First-principles data

* BN (F-43m), interstitial Mo, neutral: HSE06 (partly with r2SCAN force constants) + T-matrix and Boltzmann transport (remark: the same calculation in r2SCAN missed its lab check; from a small supercell, whose images affect the defect strongly) 300 K lattice thermal conductivity at a defect density of 1E17 cm-3 894 W/mK, lattice thermal conductivity at 300 K for a defect concentration of 1 × 10¹⁸ cm⁻³ 816 W/mK, lattice thermal conductivity at 300 K for a defect concentration of 1 × 10¹⁹ cm⁻³ 519 W/mK, κ<sub>latt</sub>(300 K) at a defect concentration of 1×10²⁰ cm⁻³ 176 W/mK
* F<sub>2</sub> adsorbed at the hydroxylated (111) facet of bixbyite-structured In<sub>2</sub>O<sub>3</sub> bearing 3.4 bridging OH groups per nm², coverage 0.56 per nm², reacted: split into 2 × F (on In), 1 F-F bond opened: RPBE-D3//r2SCAN+rVV10 (remark: not checked against measurements; other products may be lower) reactive adsorption energy from the gas (negative if exothermic) -3.09 eV
* aqueous cleavage of the Sn-O bond of Sn(CH3)(OH)2-OSn(OH)2CH3 (a cluster model of a tin-oxo resist) by acetic acid, 3 further explicit waters, etchant at 1 mol/L, a path on which the metal first binds the new group: LC-ωPBE-D3(BJ)/SMD//B3LYP-D4 (remark: this method missed its lab check; the vibrations don't confirm a saddle; includes the metal's uptake of water; the metal may hold too few waters; forms with a further bridge, which can be much lower, were left out) Gibbs free energy of the first transition state (Sn-O bond formation and H transfer) relative to the separated reactants at 25 °C -9.0 kJ mol⁻¹
* Mn adatom on bare TiC(100), unreacted with the surface: PBEsol (remark: the same calculation in r2SCAN+rVV10 missed its lab check) −E<sub>ads</sub>, relative to the free atom (positive for stable adsorption) 2.46 eV
* Si<sub>2</sub>CN<sub>4</sub> (silicon carbodiimide nitride) (Aea2), interstitial Cu atom: DD-RSH-CAM (remark: a lower state may be missing; less sure for a partly filled d or f shell; this method missed its lab check) (+2/+1) CTL above the VBM 2.02 eV, (+2/+1) CTL below the CBM 5.44 eV
* Al<sub>3</sub>Sc (scandium trialuminide) (Pm-3m), randomly placed Ge atoms on Al sites, 5.8 per 100 lattice sites, or 8% of the Al sites, atoms at rest, averaged over directions: r2SCAN + Kubo-Greenwood on PBEsol geometries residual (zero-temperature) resistivity 13.4 uOhm cm, ratio of residual resistivity ρ<sub>0</sub> to defect content 2.3 μΩ cm per % of sites
* hydroxylated monoclinic ZrO2(-111), with 2.3 terminal OH, 2.3 bridging OH and 2.3 H2O per nm², C atom (in C9H24HfN3; bonded to 3 H and N; one of 3 alike) of the adsorbed product of the step O-H* + Hf(NEtMe)4 → O-Hf(NEtMe)3* + HNEtMe, coverage 0.75 per nm²: r2SCAN ΔSCF on r2SCAN+rVV10 geometries (remark: its lab check passed, but had no case like this; the product may have lower forms) C 1s BE (vs. E<sub>vac</sub> of the adsorbate-free surface, one-point calibration to experiment) 290.07 eV
* ZrCl<sub>4</sub> on an otherwise clean Nb(110) surface, coverage 0.81 per nm², intact: r2SCAN+rVV10 (remark: this method missed its lab check; partly dissociated, with a bond stretched by over 18%) adsorption energy (negative if bound) -4.13 eV
* ordered Hf<sub>0.5</sub>Zr<sub>0.5</sub>O<sub>2</sub> (Pc), pair made of C replacing O and Y replacing Zr, an ordered alloy, in its lowest form at each charge: HSE06 (remark: not checked against measurements) minimum eigenvalue of the elastic dipole tensor P(q = +1), electron chemical potential at the VBM (positive for a defect that expands the host) 8.1 eV, intermediate principal value of the elastic dipole tensor (positive = expansive) for charge state +1, Fermi level at the VBM 12.0 eV, P<sub>max</sub>(q = +1, E<sub>F</sub> = E<sub>VBM</sub>), largest eigenvalue of the elastic dipole tensor (positive = expansion) 21.2 eV
* low-cristobalite SiO<sub>2</sub>(101) (single-silanol coverage: 4.9 nm⁻²), band of the wag of CH2 bonded to C and N (2 modes per cell) at the reacting site after the step O-H* + SiMe3(NC4H8) → O-SiMe2(NC4H8)* + CH4, 1.6 nm² cell: r2SCAN+rVV10 (remark: such values missed their lab check in r2SCAN+rVV10; the product may have lower forms) ν̃_harm of the band's lowest-wavenumber component 1345 cm^-1, maximum harmonic wavenumber among the band's modes 1373 cm^-1
* a-Ga<sub>2</sub>O<sub>3</sub>, O atom (bonded to 4 Ga; to 3 Ga without the defect; 3.72 Å from the defect) at interstitial H (charge -1; as a hydroxyl; nearest metals Ga at 2.4 Å, Ga at 2.6 Å, Ga at 3.0 Å, Ga at 3.4 Å and Ga at 3.4 Å): r2SCAN (remark: such values missed their lab check; a learned potential made the glass; metals trap two of the electrons; includes a lasting rearrangement of the glass) ¹⁷O QCC (C_Q) 3.52 MHz, electric field gradient asymmetry parameter 0.31
* SiO<sub>2</sub>-covered Si(001), Si atom (bonded to 3 O at 1.64 to 1.65 Å and 1 Si at 2.36 Å; 1.3 Å from the defect's centre; 1.0 Å into the amorphous SiO2 from the interface) at a regular Si-Si bond with added F (charge -1; 0.3 Å into the amorphous SiO2 from the interface) in a stack: PBEsol ΔSCF on HSE06 geometries (remark: atoms' shifts narrowly missed their lab check; one small model of the interface; the passivant doesn't stay bonded at the defect; the frozen core made Si's shifts 12% too large in test molecules) Si 2p core-level shift relative to the same atom in the defect-free structure -0.43 eV, initial-state Si 2p binding energy shift relative to the same atom in the defect-free structure -0.42 eV, final-state (screening) contribution to the Si 2p binding energy shift relative to the same atom in the defect-free structure -0.01 eV